* hexagonal Ti₃PdPtIn₃ (P6̄): r²SCAN Ti 3d electron count per atom (filled states) 2.8, titanium 3d band centre (filled states only, Fermi level at zero) -1.87 eV, Pd 4d electron count per atom (filled states) 9.2, palladium 4d band centre (filled states only, Fermi level at zero) -3.81 eV, Pt 5d electron count per atom (filled states) 8.9, platinum 5d band centre (filled states only, Fermi level at zero) -4.19 eV
* K3AuSn4 (Pmmn): r²SCAN Sn 5p electron count per atom (filled states) 2.9, DOS-weighted average of E − E_VBM over occupied Sn 5p states -1.78 eV
* triclinic ZnHPO₄·H₂O (P1̄): r²SCAN+rVV10 Zn 3d electron count per atom (filled states) 10, DOS-weighted average of E − E_VBM over occupied Zn 3d states -3.73 eV, H 1s electron count per atom (filled states) 0.4, DOS-weighted average of E − E_VBM over occupied H 1s states -7.43 eV, P 3p electron count per atom (filled states) 1.1, DOS-weighted average of E − E_VBM over occupied P 3p states -5.35 eV
* triclinic Mn₃Cr₃Nb₂O₁₆ (P1): r²SCAN+U O 2p electron count per atom (filled states) 4.9, DOS-weighted average of E − E_VBM over occupied O 2p states -3.58 eV
* hexagonal HoGa₃ (P6₃/mmc): r²SCAN Ho 5d electron count per atom (filled states) 2.5, holmium 5d band centre (filled states only, Fermi level at zero) -2.75 eV, Ga 4s electron count per atom (filled states) 1.1, gallium 4s band centre (filled states only, Fermi level at zero) -6.22 eV, Ga 4p electron count per atom (filled states) 1.9, gallium 4p band centre (filled states only, Fermi level at zero) -3.45 eV
* Y6Co2Te (Immm): r²SCAN Te 5p electron count per atom (filled states) 4.4, tellurium 5p band centre (filled states only, Fermi level at zero) -4.68 eV
* tetragonal LaIrPdGe₂ (P4/nmm): r²SCAN La 5d electron count per atom (filled states) 2.1, lanthanum 5d band centre (filled states only, Fermi level at zero) -2.67 eV, La 4f electron count per atom (filled states) 0.2, lanthanum 4f band centre (filled states only, Fermi level at zero) -1.94 eV, Ir 5d electron count per atom (filled states) 8.0, iridium 5d band centre (filled states only, Fermi level at zero) -2.86 eV
* rhombohedral Na₃PdRh₃O₈ (R3̄m): r²SCAN Pd 4d electron count per atom (filled states) 8.0, DOS-weighted average of E − E_VBM over occupied Pd 4d states -4.50 eV, Rh 4d electron count per atom (filled states) 7.3, DOS-weighted average of E − E_VBM over occupied Rh 4d states -2.35 eV, O 2p electron count per atom (filled states) 4.9, DOS-weighted average of E − E_VBM over occupied O 2p states -4.36 eV